First-principles data

| formula | symmetry | system | theory | remark | E_surf [J/m²] |
|---|---|---|---|---|---|
| antiperovskite Mn3RhN | - | (310) surface plane | r2SCAN meta-GGA | - | 1.8 |
| monoclinic NaCo2S4 | Pm, No. 6 | (11-2) surface plane, no spin | r2SCAN meta-GGA | - | 0.4 |
| AuBe | P213 | (110) surface | r2SCAN meta-GGA | - | 1.3 |
| Fe2TiGa | Fm-3m | (210) surface | r2SCAN meta-GGA | perhaps lowered by a distortion | 1.9 |